Calculated properties

At the harmonic transition-state theory on RPBE//rev-vdW-DF2 level, WF6* + SiH3* → WF5* + SiH3F* on tetragonal WSi2(112) (Si termination) (remark: only an estimate, as no saddle converged) shows a log10 of the forward rate constant in s⁻¹ at 200 °C, per site at unit coverages of 4.0, a log10 of the forward rate constant in s⁻¹ at 300 °C, per site at unit coverages of 5.2, a log10 of the forward rate constant in s⁻¹ at 400 °C, per site at unit coverages of 6.1 and a log10 of the reverse reaction rate per site in s⁻¹ at unit coverages and 300 °C of 6.9.
According to r2SCAN, an O atom (bonded to 3 In and 1 Ga; 2.91 Å from the defect) at an O vacancy holding one H (charge +1; as H on metal; the missing O was bonded to 1 In and 2 Ga; nearest metals Ga at 1.8 Å, Ga at 2.2 Å, In at 2.3 Å, In at 3.2 Å and Ga at 3.2 Å) in indium gallium oxide (amorphous, 3 In per 1 Ga) (remark: such values missed their lab check; a learned potential made the glass) has a C_Q(¹⁷O) of -1.76 MHz and an EFG tensor asymmetry of 0.38.
At the LAK on r2SCAN geometries level, an O atom (bonded to 1 Ga and 3 Zn at 1.88 to 2.04 Å) in amorphous InGaZnO_x (In/Ga/Zn molar ratio 5/1/3) (no defects, quench #2) (remark: such values missed their lab check; a learned potential made the glass) shows a C_Q(¹⁷O) of -1.51 MHz.
At the PBEsol + harmonic transition-state theory on rescaled r2SCAN geometries and vibrations level, oxygen diffusing interstitially in Nb (space group #229) (in 1 bar H2O + 1 bar H2, dilute limit assumed, compound phases excluded) (remark: the same calculation in r2SCAN missed its lab check on diffusivities; beyond the dilute limit, so only a formal value) shows a log10 permeability in atoms/(m·s) at 100 °C of 26.4, a log10 permeability in atoms/(m·s) at 400 °C of 23.7 and a log10 permeability in atoms/(m·s) at 800 °C of 22.7.
At the r2SCAN+rVV10 level, Ti-doped polar orthorhombic Hf0.5Zr0.5O2 (Pca2₁) with Ti on 6.25% of cation sites (coherently strained (111) film, -2% biaxial, disorder represented by one Hf15Zr15Ti2O64 quasirandom cell, single ferroelectric domain, 1-axis long, 3-axis parallel to the fluorite-referenced polarization) (remark: not checked against measurements) shows an elastic constant C44 of 94 GPa, an elastic constant C55 of 101 GPa and an elastic constant C66 of 141 GPa.
At the r2SCAN level, a Ga atom (bonded to 5 O; 2.67 Å from the defect) at an O vacancy holding two H (charge 0; as two H on metals; the missing O was bonded to 1 In and 3 Ga; nearest metals Ga at 2.1 Å, Ga at 2.1 Å, In at 2.3 Å, Ga at 2.8 Å and In at 3.5 Å) in indium gallium oxide (amorphous, 1 In per 5 Ga) (remark: not checked against measurements; a learned potential made the glass; with the core hole its sign may differ) shows a ΔE_B(Ga 1s, initial state) with respect to the pristine-film Ga average of 0.11 eV and an initial-state chemical shift of the Ga 1s XPS binding energy from the same atom's defect-free value of -0.10 eV.
According to B3LYP-D4/C-PCM, the second transition state in the aqueous cleavage of the Si-N bond of Si(NH2)3-NHCH3 (a cluster model of SiCN) by water (3 further explicit waters, in pure water, associative path; at this point: Si-N breaks) has an interatomic distance r(Si-N) for the bond to the departing group of 2.979 Å and a magnitude of the imaginary frequency ν‡ of 56 cm-1.
At the LAK + Landauer transport level, two CsCl-type RhAl(110) crystals separated by 7 atomic planes of rock-salt TaN(111) with Ta termination (bottom/middle/top, surface cell ratio 8:12:8, ε_max = 2.9%, in-plane rotation of close-packed rows between adjacent crystals 7° (lower interface), 7° (upper interface)) (remark: the same calculation in r2SCAN missed its lab check on sharp joins of pure metals; an idealized interface; a layer is distorted or partly rebuilt) shows a RA of 11.5 fΩ m², a mean electron reflectance of 81.6 % and an areal Landauer conductance of 0.07098 ×10¹⁵ S/m².
According to PBEsol + Boltzmann transport with a constant mean free path, Y2Cu2In intermetallic (space group #127) (r²SCAN geometry) (remark: the same calculation in r2SCAN missed its lab check) has an ordinary Hall coefficient R_0 at 295 K in a weak field parallel to a (negative for electron-like carriers) of 0.298 ×10⁻¹⁰ m³/C, an ordinary part of the weak-field Hall coefficient at 295 K for H//c (R_H < 0 if electron-like) of 2.11 ×10⁻¹⁰ m³/C and an ordinary Hall effect (OHE) coefficient averaged over orientations at 295 K (weak field, negative for electrons) of 0.901 ×10⁻¹⁰ m³/C.
At the r2SCAN+rVV10 level, MoCl5 adsorbed on a full inhibitor layer of 1-hexene (bound by BuCHCH2 → C6H11* + ½ H2; 3.4 per nm²), less one molecule per cell, on clean (110) facet of W (supercell area of 1.48 nm²) (remark: not checked against measurements) shows a molecular adsorption energy (negative if bound) of -2.72 eV.
At the ωB97X-D3(BJ) level, the reactant-side complex (gas-phase protolysis, TiF4 + H2O2 → Ti(OOH)F3 + HF) (singlet spin state) shows a S_rel (298 K, 1 bar, separated reactants as zero) of -138.6 J/(mol K) and a Σq_Hirshfeld (atoms of reactant 1) of -0.16 e.
At the r2SCAN level, slip by [010] on (101) in NiSi (space group Pnma) (between atomic planes 1.36 Å apart, axes b < a < c) (remark: not checked against measurements) shows an unstable stacking fault energy γ_usf with in-plane relaxation also allowed of 1415 mJ/m² and a fraction of the full slip at which the generalized stacking fault energy peaks, also relaxed laterally of 0.46.